DFT results

BiCuZrS4 (Imma, #74) by r2SCAN shifted to the HSE06 gap -> calculated onset–gap separation (E_onset − E_gap) 0.41 eV, E_onset (direct absorption, α = 10/μm) 2.12 eV, direct absorption coefficient at 589 nm 9.6 per μm, η_max of an ideal 0.5 μm thick solar cell (direct transitions only) 21.8 %
CaMg2BiP (P3m1) by r2SCAN shifted to the HSE06 gap+SOC -> calculated onset–gap separation (E_onset − E_gap) 0.83 eV, E_onset (direct absorption, α = 10/μm) 2.04 eV, direct absorption coefficient at 589 nm 13 per μm, η_max of an ideal 0.5 μm thick solar cell (direct transitions only) 11.4 %
Cu2MgTiSe4 (I-42m, #121) by r2SCAN shifted to the HSE06 gap -> calculated onset–gap separation (E_onset − E_gap) 0.10 eV, E_onset (direct absorption, α = 10/μm) 2.26 eV, direct absorption coefficient at 589 nm 4.2 per μm, η_max of an ideal 0.5 μm thick solar cell (direct transitions only) 24.6 %
Ba5PdSe4 (I4/mmm, #139) by r2SCAN+rVV10 shifted to the HSE06 gap -> calculated onset–gap separation (E_onset − E_gap) 0.00 eV, E_onset (direct absorption, α = 10/μm) 2.18 eV, direct absorption coefficient at 589 nm 7.7 per μm, η_max of an ideal 0.5 μm thick solar cell (direct transitions only) 24.2 %
Ca5Ge2Te2 (Cmce, #64) by r2SCAN+rVV10 shifted to the HSE06 gap -> calculated onset–gap separation (E_onset − E_gap) 0.15 eV, E_onset (direct absorption, α = 10/μm) 1.94 eV, direct absorption coefficient at 589 nm 7.4 per μm, η_max of an ideal 0.5 μm thick solar cell (direct transitions only) 26.5 %
Cs2SeS4 (C2/m) by r2SCAN+rVV10 shifted to the HSE06 gap -> calculated onset–gap separation (E_onset − E_gap) 0.16 eV, E_onset (direct absorption, α = 10/μm) 2.55 eV, direct absorption coefficient at 589 nm 0.00 per μm, η_max of an ideal 0.5 μm thick solar cell (direct transitions only) 14.3 %
K3NaCe3S8 (R-3m, #166) by r2SCAN+rVV10 shifted to the HSE06 gap -> calculated onset–gap separation (E_onset − E_gap) 0.11 eV, E_onset (direct absorption, α = 10/μm) 2.28 eV, direct absorption coefficient at 589 nm 4.4 per μm, η_max of an ideal 0.5 μm thick solar cell (direct transitions only) 20.4 %
KMnVCl6 (P312) by r2SCAN+U+rVV10 shifted to the HSE06 gap -> calculated onset–gap separation (E_onset − E_gap) 0.17 eV, E_onset (direct absorption, α = 10/μm) 4.72 eV, direct absorption coefficient at 589 nm 0.00 per μm, η_max of an ideal 0.5 μm thick solar cell (direct transitions only) 6.8 %
Fe3OF5 (P1, #1) by r2SCAN+U shifted to the HSE06 gap -> calculated onset–gap separation (E_onset − E_gap) 0.36 eV, E_onset (direct absorption, α = 10/μm) 3.78 eV, direct absorption coefficient at 589 nm 0.012 per μm, η_max of an ideal 0.5 μm thick solar cell (direct transitions only) 11.7 %
RbAtBr2 (R-3m) by r2SCAN shifted to the HSE06 gap+SOC -> calculated onset–gap separation (E_onset − E_gap) 0.51 eV, E_onset (direct absorption, α = 10/μm) 4.22 eV, direct absorption coefficient at 589 nm 0.00 per μm, η_max of an ideal 0.5 μm thick solar cell (direct transitions only) 5.0 %
CsKS3 (Cmc21, #36) by r2SCAN+rVV10 shifted to the HSE06 gap -> calculated onset–gap separation (E_onset − E_gap) 0.18 eV, E_onset (direct absorption, α = 10/μm) 3.66 eV, direct absorption coefficient at 589 nm 0.00 per μm, η_max of an ideal 0.5 μm thick solar cell (direct transitions only) 8.1 %
Ti2I3Cl3 (Amm2) by r2SCAN+U+rVV10 shifted to the HSE06 gap -> calculated onset–gap separation (E_onset − E_gap) 0.00 eV, E_onset (direct absorption, α = 10/μm) 2.86 eV, direct absorption coefficient at 589 nm 0.00 per μm, η_max of an ideal 0.5 μm thick solar cell (direct transitions only) 16.2 %
BaSc(BO3)2 (C2/c, #15) by r2SCAN shifted to the HSE06 gap -> calculated onset–gap separation (E_onset − E_gap) 0.03 eV, E_onset (direct absorption, α = 10/μm) 0.84 eV, direct absorption coefficient at 589 nm 7.2 per μm, η_max of an ideal 0.5 μm thick solar cell (direct transitions only) 18.5 %
RbPdH (Cmcm) by r2SCAN shifted to the HSE06 gap -> calculated onset–gap separation (E_onset − E_gap) 0.07 eV, E_onset (direct absorption, α = 10/μm) 2.56 eV, η_max of an ideal 0.5 μm thick solar cell (direct transitions only) 24.4 %
InTe (P63/mmc) by r2SCAN+rVV10 shifted to the HSE06 gap -> calculated onset–gap separation (E_onset − E_gap) 0.31 eV, E_onset (direct absorption, α = 10/μm) 2.61 eV, direct absorption coefficient at 589 nm 2.5 per μm, η_max of an ideal 0.5 μm thick solar cell (direct transitions only) 22.7 %
MoOBr3 (P21/c, #14) by r2SCAN+U+rVV10 shifted to the HSE06 gap -> calculated onset–gap separation (E_onset − E_gap) 0.44 eV, E_onset (direct absorption, α = 10/μm) 2.42 eV, direct absorption coefficient at 589 nm 5.9 per μm, η_max of an ideal 0.5 μm thick solar cell (direct transitions only) 18.5 %
Gd2V2O7 (P-1, #2) by r2SCAN+U shifted to the HSE06 gap -> calculated onset–gap separation (E_onset − E_gap) 0.11 eV, E_onset (direct absorption, α = 10/μm) 3.65 eV, direct absorption coefficient at 589 nm 0.00 per μm, η_max of an ideal 0.5 μm thick solar cell (direct transitions only) 6.9 %
Ba2CaCuNi2F14 (Cc, #9) by r2SCAN+U shifted to the HSE06 gap -> calculated onset–gap separation (E_onset − E_gap) 0.07 eV, E_onset (direct absorption, α = 10/μm) 1.31 eV, direct absorption coefficient at 589 nm 6.8 per μm, η_max of an ideal 0.5 μm thick solar cell (direct transitions only) 26.6 %
AgGaTeS (Cc, #9) by r2SCAN+rVV10 shifted to the HSE06 gap -> calculated onset–gap separation (E_onset − E_gap) 0.19 eV, E_onset (direct absorption, α = 10/μm) 2.72 eV, direct absorption coefficient at 589 nm 2.9 per μm, η_max of an ideal 0.5 μm thick solar cell (direct transitions only) 24.4 %
TlSr2SbO6 (P21/c) by r2SCAN shifted to the HSE06 gap -> calculated onset–gap separation (E_onset − E_gap) 0.46 eV, E_onset (direct absorption, α = 10/μm) 3.18 eV, direct absorption coefficient at 589 nm 0.00 per μm, η_max of an ideal 0.5 μm thick solar cell (direct transitions only) 5.7 %
FrF2 (I4/mmm, #139) by r2SCAN shifted to the HSE06 gap -> calculated onset–gap separation (E_onset − E_gap) 0.00 eV, E_onset (direct absorption, α = 10/μm) 4.30 eV, direct absorption coefficient at 589 nm 0.00 per μm, η_max of an ideal 0.5 μm thick solar cell (direct transitions only) 0.0 %
LiTlPu2O8 (Cmmm) by r2SCAN shifted to the HSE06 gap -> calculated onset–gap separation (E_onset − E_gap) 0.08 eV, E_onset (direct absorption, α = 10/μm) 2.47 eV, direct absorption coefficient at 589 nm 0.00 per μm, η_max of an ideal 0.5 μm thick solar cell (direct transitions only) 12.7 %
Ca4PSe2Br (P2/m, #10) by r2SCAN+rVV10 shifted to the HSE06 gap -> calculated onset–gap separation (E_onset − E_gap) 0.23 eV, E_onset (direct absorption, α = 10/μm) 3.13 eV, direct absorption coefficient at 589 nm 1.6 per μm, η_max of an ideal 0.5 μm thick solar cell (direct transitions only) 21.9 %
Tl2LaPuSe4 (P2/m, #10) by r2SCAN+rVV10 shifted to the HSE06 gap -> calculated onset–gap separation (E_onset − E_gap) 0.44 eV, E_onset (direct absorption, α = 10/μm) 2.52 eV, direct absorption coefficient at 589 nm 0.00 per μm, η_max of an ideal 0.5 μm thick solar cell (direct transitions only) 10.5 %
Li2PbCeCl8 (P-1, #2) by r2SCAN+rVV10 shifted to the HSE06 gap -> calculated onset–gap separation (E_onset − E_gap) 0.21 eV, E_onset (direct absorption, α = 10/μm) 2.51 eV, direct absorption coefficient at 589 nm 0.00 per μm, η_max of an ideal 0.5 μm thick solar cell (direct transitions only) 13.2 %
C13H9N3O (Cc, #9) by r2SCAN+rVV10 shifted to the HSE06 gap -> calculated onset–gap separation (E_onset − E_gap) 0.03 eV, E_onset (direct absorption, α = 10/μm) 2.37 eV, direct absorption coefficient at 589 nm 0.00 per μm, η_max of an ideal 0.5 μm thick solar cell (direct transitions only) 14.7 %
AgHg2AlS4 (I-42m, #121) by r2SCAN shifted to the HSE06 gap -> calculated onset–gap separation (E_onset − E_gap) 0.10 eV, E_onset (direct absorption, α = 10/μm) 2.93 eV, direct absorption coefficient at 589 nm 5.3 per μm, η_max of an ideal 0.5 μm thick solar cell (direct transitions only) 28.1 %
MnGe4Se5 (I4, #79) by r2SCAN shifted to the HSE06 gap -> calculated onset–gap separation (E_onset − E_gap) 0.13 eV, E_onset (direct absorption, α = 10/μm) 1.52 eV, direct absorption coefficient at 589 nm 70 per μm, η_max of an ideal 0.5 μm thick solar cell (direct transitions only) 28.7 %
Li4RaBi2 (R-3m) by r2SCAN+rVV10 shifted to the HSE06 gap -> calculated onset–gap separation (E_onset − E_gap) 0.38 eV, E_onset (direct absorption, α = 10/μm) 1.78 eV, direct absorption coefficient at 589 nm 25 per μm, η_max of an ideal 0.5 μm thick solar cell (direct transitions only) 21.9 %
BaSrAsI (R3m, #160) by r2SCAN+rVV10 shifted to the HSE06 gap -> calculated onset–gap separation (E_onset − E_gap) 0.07 eV, E_onset (direct absorption, α = 10/μm) 2.59 eV, direct absorption coefficient at 589 nm 2.3 per μm, η_max of an ideal 0.5 μm thick solar cell (direct transitions only) 20.7 %
Ag2PdO2 (C2/m) by r2SCAN shifted to the HSE06 gap -> calculated onset–gap separation (E_onset − E_gap) 0.37 eV, E_onset (direct absorption, α = 10/μm) 2.20 eV, direct absorption coefficient at 589 nm 6.9 per μm, η_max of an ideal 0.5 μm thick solar cell (direct transitions only) 18.6 %
beta-Mn2V2O7 by r2SCAN+U shifted to the HSE06 gap -> calculated onset–gap separation (E_onset − E_gap) 0.07 eV, E_onset (direct absorption, α = 10/μm) 2.32 eV, direct absorption coefficient at 589 nm 0.00 per μm, η_max of an ideal 0.5 μm thick solar cell (direct transitions only) 17.2 %